Calculated properties

With ωB97M-V//ωB97X-D3(BJ), we obtain for gaseous Ti(NEt2) (name: (diethylamido)titanium) a Ti 4s share of the extra electron's orbital in the relaxed anion of 77 %, a Ti 3d share of the extra electron's orbital in the relaxed anion of 5 %, a share of the extra electron's orbital in the relaxed anion that lies outside the free atoms' occupied shells of 17 % and a root-mean-square radius of the extra electron's orbital in the relaxed anion of 2.7 Å.
With ωB97M-V//ωB97X-D3(BJ), we obtain for gaseous TiO (name: titanium monoxide) a Ti 4s share of the extra electron's orbital in the relaxed anion of 80 %, a Ti 3d share of the extra electron's orbital in the relaxed anion of 4 %, a share of the extra electron's orbital in the relaxed anion that lies outside the free atoms' occupied shells of 15 % and a root-mean-square radius of the extra electron's orbital in the relaxed anion of 2.5 Å.
With ωB97M-V//ωB97X-D3(BJ), we obtain for gaseous TiI (name: titanium monoiodide) a Ti 4s share of the extra electron's orbital in the relaxed anion of 79 %, a I 5p share of the extra electron's orbital in the relaxed anion of 4 %, a Ti 3d share of the extra electron's orbital in the relaxed anion of 4 %, a share of the extra electron's orbital in the relaxed anion that lies outside the free atoms' occupied shells of 12 % and a root-mean-square radius of the extra electron's orbital in the relaxed anion of 2.5 Å.
Calculations on gaseous Ti(OH) (name: hydroxotitanium) with ωB97M-V//ωB97X-D3(BJ) yield a Ti 4s share of the extra electron's orbital in the relaxed anion of 78 %, a share of the extra electron's orbital in the relaxed anion that lies outside the free atoms' occupied shells of 17 % and a root-mean-square radius of the extra electron's orbital in the relaxed anion of 2.7 Å.